Relaxed structures from a DFT study of the reaction Ru(Me-amd)(CO)* → Ru(CO)* + Me-amd* on Ru(10-15) precovered with 11.8 O per nm²

They can include metastable forms and reference structures, such as a clean host or a free molecule. Learned potentials proposed many of the starting structures, and made any amorphous part.

A slab (O16Ru80), relaxed in rev-vdW-DF2 with the first 40 atoms held:
96
Lattice="12.5651 0 0 -1.1695 10.7792 0 0 0 25" pbc="T T F"
Ru 6.883 0.747 6
Ru 6.591 3.442 6
Ru 6.299 6.136 6
Ru 6.006 8.831 6
Ru 0.308 0.034 6.134
Ru 0.016 2.728 6.134
Ru -0.276 5.423 6.134
Ru -0.569 8.118 6.134
Ru 4.544 1.856 6.803
Ru 4.252 4.551 6.803
Ru 3.96 7.246 6.803
Ru 3.667 9.941 6.803
Ru 10.535 1.143 6.937
Ru 10.242 3.838 6.937
Ru 9.95 6.533 6.937
Ru 9.657 9.227 6.937
Ru 2.498 0.271 7.607
Ru 2.205 2.966 7.607
Ru 1.913 5.661 7.607
Ru 1.621 8.355 7.607
Ru 8.196 2.252 7.741
Ru 7.903 4.947 7.741
Ru 7.611 7.642 7.741
Ru 7.318 10.337 7.741
Ru 0.159 1.381 8.411
Ru -0.134 4.075 8.411
Ru -0.426 6.77 8.411
Ru -0.718 9.465 8.411
Ru 6.149 0.667 8.544
Ru 5.857 3.362 8.544
Ru 5.564 6.057 8.544
Ru 5.272 8.752 8.544
Ru 10.385 2.49 9.214
Ru 10.092 5.185 9.214
Ru 9.8 7.88 9.214
Ru 9.508 10.574 9.214
Ru 3.81 1.777 9.348
Ru 3.518 4.471 9.348
Ru 3.225 7.166 9.348
Ru 2.933 9.861 9.348
Ru 8.354 0.911 9.979
Ru 8.068 3.601 9.989
Ru 7.776 6.29 9.987
Ru 7.489 8.993 9.994
Ru 1.735 0.201 10.111
Ru 1.457 2.872 10.128
Ru 1.142 5.583 10.091
Ru 0.866 8.263 10.108
Ru 5.991 2.008 10.809
Ru 5.69 4.702 10.81
Ru 5.385 7.395 10.793
Ru 5.091 10.105 10.796
Ru 11.973 1.302 10.905
Ru 11.684 3.987 10.919
Ru 11.395 6.693 10.925
Ru 11.122 9.396 10.946
Ru 3.963 0.445 11.628
Ru 3.565 3.105 11.555
Ru 3.38 5.805 11.648
Ru 3.095 8.507 11.625
Ru 9.677 2.436 11.802
Ru 9.37 5.098 11.812
Ru 9.099 7.806 11.808
Ru 8.825 10.478 11.802
Ru 1.269 4.24 12.323
Ru 0.977 6.938 12.418
Ru 0.715 9.558 12.395
Ru 1.499 1.603 12.45
Ru 7.558 0.806 12.583
Ru 7.2 3.507 12.627
Ru 6.942 6.219 12.574
Ru 6.63 8.899 12.587
O 9.421 1.022 13.193
Ru 11.926 2.793 13.215
O 9.046 3.71 13.22
O 8.772 6.404 13.2
O 8.454 9.09 13.207
Ru 11.065 10.626 13.246
O 2.832 0.344 13.271
Ru 11.631 5.357 13.284
O 2.246 5.628 13.326
Ru 4.821 7.291 13.316
Ru 11.347 8.028 13.294
O 2.043 8.383 13.348
Ru 4.522 10.085 13.309
Ru 5.399 1.846 13.433
Ru 5.081 4.743 13.439
O 3.897 3.142 13.535
O 0.478 1.41 14.189
O 6.628 0.715 14.398
O 6.287 3.408 14.43
O 6.033 6.112 14.405
O 5.527 8.783 14.397
O 11.251 6.671 14.625
O 10.935 9.409 14.641
O 11.656 3.941 14.658
